compound & case & functional & remark & result \\
\hline
amorphous In-Ga-Zn oxide (In:Ga:Zn = 1:1:2) & O atom (bonded to 2 In and 2 Zn; 2.62 Å from the defect) at an O vacancy holding one H (charge -1; as H on metal; the missing O was bonded to 2 Ga and 1 Zn; nearest metals Ga at 1.6 Å, Zn at 2.0 Å, In at 3.0 Å, Zn at 3.2 Å and Zn at 3.4 Å) & r2SCAN meta-GGA & not checked against measurements; a learned potential made the glass; it may ionize in a larger cell; metals trap two of the electrons, and in HSE06 such forms are almost never as stable as charge +1; includes a lasting rearrangement of the glass; without the cell's charged background, about 0.2 eV higher per unit of positive charge; with the core hole its sign may differ & initial-state ΔBE(O 1s) vs. the O mean in the defect-free film 0.16 eV; defect-induced initial-state shift in the O 1s binding energy of the same atom 0.34 eV \\
amorphous In-Ga-Zn-O (In:Ga:Zn = 3:2:1) & O atom (neighbours Ga at 1.82 Å (which has 4 O), Ga at 1.93 Å (4 O), In at 2.08 Å (5 O); 2.7 Å from the defect) at an O vacancy (charge +2; the missing O was bonded to 2 In and 1 Ga; nearest metals In at 2.0 Å, In at 2.4 Å, Ga at 2.6 Å, Ga at 3.0 Å and Ga at 3.4 Å) & r2SCAN meta-GGA & not checked against measurements; a learned potential made the glass; without the cell's charged background, about 0.2 eV higher per unit of positive charge; with the core hole its sign may differ & initial-state ΔBE(O 1s) vs. the O mean in the defect-free film 0.56 eV; defect-induced initial-state shift in the O 1s binding energy of the same atom 0.35 eV \\
low-density a-InGaZnO₄ (ρ = 5.24 g/cm³) & O atom (bonded to 1 In, 1 Ga and 1 Zn; 3.64 Å from the defect) at an O vacancy (charge +2; the missing O was bonded to 2 In and 2 Zn; nearest metals Zn at 2.3 Å, In at 2.5 Å, Zn at 3.1 Å, Ga at 3.3 Å and In at 3.3 Å) & r2SCAN meta-GGA & not checked against measurements; a learned potential made the glass; without the cell's charged background, about 0.2 eV higher per unit of positive charge; with the core hole its sign may differ & initial-state ΔBE(O 1s) vs. the O mean in the defect-free film 0.32 eV; defect-induced initial-state shift in the O 1s binding energy of the same atom 0.22 eV \\
amorphous In-Ga-Zn-O (In:Ga:Zn = 3:1:2) & O atom (bonded to 1 In and 3 Zn; 2.68 Å from the defect) at an O vacancy (charge 0; the missing O was bonded to 1 In, 1 Ga and 2 Zn; nearest metals Ga at 1.7 Å, In at 1.9 Å, Zn at 2.4 Å, Zn at 2.9 Å and Zn at 2.9 Å) & r2SCAN meta-GGA & not checked against measurements; a learned potential made the glass; includes a lasting rearrangement of the glass; with the core hole its sign may differ & initial-state ΔBE(O 1s) vs. the O mean in the defect-free film 0.44 eV; defect-induced initial-state shift in the O 1s binding energy of the same atom 0.14 eV \\
amorphous In-Ga-Zn-O (In:Ga:Zn = 5:1:6) & O atom (bonded to 3 In and 1 Zn; 3.64 Å from the defect) at interstitial H (charge +1; as a hydroxyl; nearest metals Zn at 2.5 Å, In at 2.6 Å, In at 2.7 Å, In at 3.1 Å and Ga at 3.2 Å) & r2SCAN meta-GGA & not checked against measurements; a learned potential made the glass; without the cell's charged background, about 0.2 eV higher per unit of positive charge; with the core hole its sign may differ & initial-state ΔBE(O 1s) vs. the O mean in the defect-free film 0.30 eV; defect-induced initial-state shift in the O 1s binding energy of the same atom -0.03 eV \\
amorphous In-Ga-Zn oxide (In:Ga:Zn = 2:1:3) & O atom (bonded to 1 In and 3 Zn; 3.69 Å from the defect) at interstitial H (charge +1; as a hydroxyl; nearest metals Zn at 2.3 Å, Zn at 2.3 Å, Zn at 2.7 Å, Zn at 2.7 Å and Ga at 2.8 Å) & r2SCAN meta-GGA & not checked against measurements; a learned potential made the glass; without the cell's charged background, about 0.2 eV higher per unit of positive charge; with the core hole its sign may differ & initial-state ΔBE(O 1s) vs. the O mean in the defect-free film 0.06 eV; defect-induced initial-state shift in the O 1s binding energy of the same atom -0.12 eV \\
In-Ga-O in the amorphous phase (In:Ga at. ratio 1:1) & O atom (bonded to 2 In and 1 Ga; to 3 In and 1 Ga without the defect; 1.46 Å from the defect) at interstitial H (charge +1; as a hydroxyl; nearest metals Ga at 2.4 Å, In at 2.7 Å, Ga at 2.8 Å, In at 2.9 Å and In at 3.1 Å) & r2SCAN meta-GGA & not checked against measurements; a learned potential made the glass; includes a lasting rearrangement of the glass; without the cell's charged background, about 0.2 eV higher per unit of positive charge; with the core hole its sign may differ & initial-state ΔBE(O 1s) vs. the O mean in the defect-free film -0.13 eV; defect-induced initial-state shift in the O 1s binding energy of the same atom 0.03 eV \\
amorphous form of Ga₂O₃ & O atom (bonded to 3 Ga; 2.91 Å from the defect) at an O vacancy holding one H (charge -1; as H on metal; the missing O was bonded to 3 Ga; nearest metals Ga at 1.7 Å, Ga at 1.9 Å, Ga at 2.3 Å, Ga at 3.4 Å and Ga at 3.6 Å) & r2SCAN meta-GGA & not checked against measurements; a learned potential made the glass; metals trap two of the electrons, and in HSE06 such forms are almost never as stable as charge +1; without the cell's charged background, about 0.2 eV higher per unit of positive charge; with the core hole its sign may differ & initial-state ΔBE(O 1s) vs. the O mean in the defect-free film -0.51 eV; defect-induced initial-state shift in the O 1s binding energy of the same atom 0.08 eV \\
amorphous In-Ga-Zn-O (In:Ga:Zn = 1:4:1) & O atom (bonded to 2 Ga and 1 Zn; 2.56 Å from the defect) at an O vacancy holding one H (charge -1; as H on metal; the missing O was bonded to 1 In and 2 Ga; nearest metals Ga at 1.4 Å, In at 1.9 Å, Ga at 2.1 Å, In at 3.4 Å and Ga at 3.5 Å) & r2SCAN meta-GGA & not checked against measurements; a learned potential made the glass; metals trap two of the electrons, and in HSE06 such forms are almost never as stable as charge +1; without the cell's charged background, about 0.2 eV higher per unit of positive charge; with the core hole its sign may differ & initial-state ΔBE(O 1s) vs. the O mean in the defect-free film 0.02 eV; defect-induced initial-state shift in the O 1s binding energy of the same atom -0.15 eV \\
amorphous In-Ga-Zn oxide (In:Ga:Zn = 10:1:1) & O atom (bonded to 3 In and 1 Zn; 2.74 Å from the defect) at interstitial H (charge +1; as a hydroxyl; nearest metals In at 2.6 Å, In at 2.6 Å, Ga at 2.7 Å, In at 3.1 Å and Zn at 3.2 Å) & r2SCAN meta-GGA & not checked against measurements; a learned potential made the glass; without the cell's charged background, about 0.2 eV higher per unit of positive charge; with the core hole its sign may differ & initial-state ΔBE(O 1s) vs. the O mean in the defect-free film 0.28 eV; defect-induced initial-state shift in the O 1s binding energy of the same atom 0.00 eV \\
amorphous In-Ga-Zn-O (In:Ga:Zn = 1:3:2) & O atom (bonded to 2 Ga and 1 Zn; 3.44 Å from the defect) at interstitial H (charge -1; as H on metal; nearest metals Ga at 1.5 Å, Zn at 2.6 Å, Ga at 3.0 Å, Ga at 3.0 Å and Ga at 3.1 Å) & r2SCAN meta-GGA & not checked against measurements; a learned potential made the glass; usually not the lowest form at this charge; without the cell's charged background, about 0.2 eV higher per unit of positive charge; with the core hole its sign may differ & initial-state ΔBE(O 1s) vs. the O mean in the defect-free film 0.18 eV; defect-induced initial-state shift in the O 1s binding energy of the same atom -0.02 eV \\
In-Zn-O in the amorphous phase (In:Zn at. ratio 2:1) & O vacancy holding one H (charge -1; with two electrons trapped on metals) & r2SCAN meta-GGA & not checked against measurements; a learned potential made the glass; without the cell's charged background, about 0.2 eV higher per unit of positive charge; with the core hole its sign may differ; most sites may ionize in a larger cell; some sites aren't minima in HSE06; most sites include a lasting rearrangement of the glass; most sites are probably less stable than at charge +1 & initial-state O 1s core-level shift (CLS) in binding energy versus the same atoms in the pristine host, averaged first over O within a 4 Å radius of the defect and then over 4 defect sites 0.05 eV; defect-induced change in the average initial-state 1s binding energy of the same oxygen atoms within 4 Å of the defect (minimum across 4 sites) 0.01 eV; initial-state ΔE_B(O 1s) (mean for the defect's O neighbors within 4 Å, referenced to the same atoms in the defect-free cell, highest of 4 sites) 0.08 eV \\
amorphous In2O3 & O atom (bonded to 3 In; 2.90 Å from the defect) at interstitial H (charge -1; as H on metal; nearest metals In at 1.8 Å, In at 2.0 Å, In at 2.5 Å, In at 3.3 Å and In at 3.7 Å) & r2SCAN meta-GGA & not checked against measurements; a learned potential made the glass; usually not the lowest form at this charge; without the cell's charged background, about 0.2 eV higher per unit of positive charge; with the core hole its sign may differ & initial-state ΔBE(O 1s) vs. the O mean in the defect-free film -0.10 eV; defect-induced initial-state shift in the O 1s binding energy of the same atom -0.05 eV \\
amorphous In-Ga-Zn-O (In:Ga:Zn = 1:3:6) & O atom (bonded to 1 Ga and 3 Zn; 3.38 Å from the defect) at interstitial H (charge +1; as a hydroxyl; nearest metals Zn at 2.2 Å, Zn at 2.4 Å, Zn at 2.4 Å, Ga at 2.6 Å and Zn at 2.8 Å) & r2SCAN meta-GGA & not checked against measurements; a learned potential made the glass; includes a lasting rearrangement of the glass; without the cell's charged background, about 0.2 eV higher per unit of positive charge; with the core hole its sign may differ & initial-state ΔBE(O 1s) vs. the O mean in the defect-free film 0.45 eV; defect-induced initial-state shift in the O 1s binding energy of the same atom 0.09 eV \\
amorphous Ga-Zn oxide (Ga:Zn = 1:5) & O atom (bonded to 1 Ga and 3 Zn; 2.82 Å from the defect) at an O vacancy (charge 0; the missing O was bonded to 4 Zn; nearest metals Zn at 1.5 Å, Zn at 1.6 Å, Zn at 2.3 Å, Zn at 2.4 Å and Zn at 3.6 Å) & r2SCAN meta-GGA & not checked against measurements; a learned potential made the glass; with the core hole its sign may differ & initial-state ΔBE(O 1s) vs. the O mean in the defect-free film 0.43 eV; defect-induced initial-state shift in the O 1s binding energy of the same atom -0.11 eV \\
amorphous In-Ga-Zn-O (In:Ga:Zn = 1:1:4) & O atom (neighbours Ga at 1.83 Å (which has 4 O), Ga at 1.85 Å (4 O), In at 2.23 Å (6 O); 2.88 Å from the defect) at an O vacancy holding one H (charge +1; as H on metal; the missing O was bonded to 1 In, 1 Ga and 1 Zn; nearest metals In at 1.8 Å, Zn at 2.5 Å, Ga at 2.6 Å, In at 3.2 Å and Zn at 3.4 Å) & r2SCAN meta-GGA & not checked against measurements; a learned potential made the glass; without the cell's charged background, about 0.2 eV higher per unit of positive charge; with the core hole its sign may differ & initial-state ΔBE(O 1s) vs. the O mean in the defect-free film 0.56 eV; defect-induced initial-state shift in the O 1s binding energy of the same atom 0.30 eV \\